Calculated properties

Compound & Space group & Functional & Remark & Highest-frequency Γ mode without LO–TO splitting [1/cm] \\
\hline
Sc$_4$InYN$_6$ & C2/m, monoclinic & PET-OMat-S (machine-learned potential) & without LO-TO splitting & 592 \\
Ba2Cu3S5 & Cmmm & r2SCAN meta-GGA & without LO-TO splitting & 350 \\